DFT results

| formula | case | method | remark | mean bond distance of the stretching bonds [Å] |
|---|---|---|---|---|
| hydroxylated (101) face of α-cristobalite SiO2 with 4.9 OH nm⁻² present as single silanols | band of the Hf-Cl stretch of Cl bonded to Hf (the higher in wavenumber of 2 such; one mode per cell) at the reacting site after the step Ge-O-H* + HfCl4 → Ge-O-HfCl3* + HCl (earlier: GeCl4 binds at O-H and loses Cl as HCl, then H2O replaces the grafted group's Cl with OH, releasing HCl (three times)), in-plane cell area of 1.6 nm² | rev-vdW-DF2 | the product may have lower forms | 2.312 |